{"compound": "bare W(110) slab", "system": "reaction ZrCl4 → ZrCl3* + Cl*, 1.13 nm² cell", "method": "r2SCAN+rVV10", "remark": "not checked against measurements", "reaction energy from the separated reactants to the adsorbed products [eV]": -3.42}
{"compound": "the reaction CCHCHCH(O)CC* → CCHCHCHO* + C2* on Mo(321)", "method": "RPBE//rev-vdW-DF2", "remark": "not checked against measurements", "surface reaction energy ΔE, each adsorbate in its own cell [eV]": -0.38}
{"compound": "reaction N2H4* → 2 NH2* on Ru(0001) precovered with 1.3 PhEt per nm²", "system": "1.59 nm² cell, PhEt: ethylbenzene", "method": "r2SCAN+rVV10//rev-vdW-DF2", "remark": "not checked against measurements", "surface reaction energy ΔE, each adsorbate in its own cell [eV]": -1.81}
{"compound": "dissociation of adsorbed CF3CO into adsorbed CF2CO and F on Rh(211)", "method": "rev-vdW-DF2", "remark": "not checked against measurements", "surface reaction energy ΔE, each adsorbate in its own cell [eV]": -0.71}